1. reaction Co(CH3NC(CH2)NCH3)(Me-amd)* → Co(Me-amd)* + CH3NC(CH2)NCH3* on Si-terminated CoSi2(111), Me-amd: N,N'-dimethylacetamidinate: optB88-vdW//rev-vdW-DF2 (remark: the same calculation in rev-vdW-DF2 missed its lab check; the barrier may be too low, as DFT didn't follow the whole path) activation barrier relative to the adsorbed reactant 1.05 eV
2. reaction Ti(CH2)* → Ti* + CH2* on Si-terminated C49-TiSi2(021) (axes a < c < b): rev-vdW-DF2 (remark: this method missed its lab check; the saddle has no imaginary mode on a rigid slab; an earlier saddle may be higher) activation barrier relative to the adsorbed reactant 0.30 eV
3. COH(a) → CO(a) + H(a) on the Si-terminated (112) face of the tetragonal polymorph of WSi₂: optB88-vdW//rev-vdW-DF2 (remark: the same calculation in rev-vdW-DF2 missed its lab check) activation barrier relative to the adsorbed reactant 0.73 eV
4. reaction Ru(tmm)(CO)3* → Ru(tmm)(CO)2* + CO* on Ru(0001) precovered with 3.1 tmm per nm², 1.59 nm² cell, tmm: trimethylenemethane: optB88-vdW//rev-vdW-DF2 (remark: the same calculation in rev-vdW-DF2 missed its lab check on clean surfaces' barriers; getting through the layer probably has a higher barrier) activation barrier relative to the adsorbed reactant 1.31 eV, saddle-point energy with respect to the gaseous reactant 0.65 eV
5. CH₃CHCH(ads) → CH₃CCH(ads) + H(ads) on NiSi(111) with mixed Ni/Si termination: optB88-vdW//rev-vdW-DF2 (remark: the same calculation in rev-vdW-DF2 missed its lab check) activation barrier relative to the adsorbed reactant 1.38 eV
6. loss of one B atom from adsorbed BBB to the surface, forming B2* and B*, on Al-terminated CuAl₂(001) (θ phase): rev-vdW-DF2 (remark: this method missed its lab check; the saddle has no imaginary mode on a rigid slab) activation barrier relative to the adsorbed reactant 0.74 eV
7. CHCHCHCHCHO(a) → CHCHCHCCHO(a) + H(a) on the Cu(111) facet: RPBE//rev-vdW-DF2 activation barrier relative to the adsorbed reactant 0.97 eV
8. breakdown of CH₃C(O)NC already adsorbed on iridium (111) into CH₃CO* and CN*: rev-vdW-DF2 (remark: this method missed its lab check) activation barrier relative to the adsorbed reactant 1.06 eV